Computed values

Ti2Al3 intermetallic (space group I4/mmm), (100) facet, 5.6 Å thick; GGA-PBEsol; work function: 3.70 eV
PtAu4Ag4 intermetallic (space group I4/mmm), (001) facet, 8.2 Å thick; HSEsol; work function: 4.73 eV
tungsten chromium boride WCrB (space group Immm), (100) facet, 9.1 Å thick; TASK; work function: 4.06 eV
Ba4Zn2In intermetallic (space group R-3m), (10-11) facet, 4.9 Å thick; r²SCAN; work function: 2.03 eV
Rh2NiZn3 (space group P-3m1), (10-10) surface, 10.8 Å film; HSE12s; work function: 4.50 eV
Pt2Au intermetallic, (0001) thin film, slab thickness ca. 14 Å, Miller indices {111} in the underlying cubic lattice, Pd substitution at the outermost Pt positions; LDA; work function: 5.67 eV
hafnium zirconium titanium selenide HfZrTi2Se8 (space group C2/m), 2D sheet, 1-layer-thick film; rVV10; work function: 5.42 eV
scandium zirconium tin carbide ScZrSnC (space group P63mc), (11-20) facet, 6.7 Å thick; r²SCAN; work function: 3.08 eV
V8Mo4Cr intermetallic (space group C2/m), (001) facet, 9.1 Å thick; HSE; work function: 3.78 eV
YScAu2Ga2 intermetallic (space group P-3m1), (11-20) facet, 4.4 Å thick; optB88-vdW; work function: 4.33 eV
Ta3Pd intermetallic (space group Cmmm), (100) facet, 8.6 Å thick; HSE12s; work function: 4.01 eV
BaCuSnSb (space group Cmcm), (100) surface, 11.8 Å film; r²SCAN+rVV10; work function: 3.42 eV
hafnium titanium vanadium oxide HfTi2VO8, (001) thin film, thickness ≈ 10 Å, indices referred to the ordered cell, S substituted for the outermost O; GGA-PBEsol; work function: 5.78 eV
PdAuAl4 intermetallic (space group P4/mmm), (101) facet, 6.9 Å thick; TM; work function: 4.32 eV
tantalum niobium carbide TaNbC2 (space group I41/amd), (001) facet, 6.7 Å thick; HSE; work function: 3.48 eV
La2Pt2In (space group P4/mbm), (100) surface, 7.8 Å film; GGA-PBEsol; work function: 2.73 eV
hafnium molybdenum platinum silicide Hf2MoPtSi2 (space group Pmc21), (110) facet, 10.1 Å thick; rev-vdW-DF2; work function: 4.88 eV
cobalt manganese sulfide CoMnS3 (space group P21/m), (100) facet, 11.3 Å thick; r²SCAN (remark: doubtful); work function: 5.60 eV
Ti4C3Bi (space group R-3m), (11-20) facet, 7.9 Å thick; GGA-PBEsol; work function: 3.71 eV
MgIn6Sn2 intermetallic (space group P-3m1), (11-20) facet, 10.3 Å thick; HSE; work function: 3.77 eV
Nb4Au intermetallic (space group C2/m), (100) facet, 20.2 Å thick; r²SCAN; work function: 3.50 eV
Sc2Ag3 (space group I4/mmm), (110) surface, 7.4 Å film; GGA-PBEsol; work function: 3.95 eV
Nb4VGa3 intermetallic (space group I4/mcm), (101) facet, 4.4 Å thick; BEEF-vdW; work function: 4.08 eV
calcium rhodium indium germanide Ca3RhIn3Ge2 (space group P-62m), (10-10) facet, 6.3 Å thick; WC; work function: 3.03 eV